DFT results

Calculations on a surface Cu atom (bonded to O, and to F of the adsorbate; 0.7 Å below the adsorbate-free surface's top heavy atom) beside reacted HF (split into F (on Cu) and H (on O)) on clean Cu<sub>2</sub>O(111) slab (coverage 0.81 × 10¹⁴ cm⁻²) with r2SCAN+rVV10 (remark: another termination may be more stable; the surface is metastable, as it has a lower form; includes a rearrangement of the slab; other products may be lower) yield a length of the Cu–O bond of 1.84 Å and a Cu(surface)-F(adsorbate) bond distance of 1.79 Å.